First-principles data

At the r2SCAN level, H bound to the Co vacancy in cobalt disilicide in Fm$\bar{3}$m (H at a site neighboring 2 Si) shows a Bader charge of H of -0.72 e and a Bader volume of H of 6.0 Å³. At the r2SCAN level, H bound to the Ta vacancy in tantalum nitride Ta$_{4}$N$_{5}$ in I4/m (H at a site neighboring 1 N) shows a Bader charge of H of 0.49 e and a Bader volume of H of 2.1 Å³.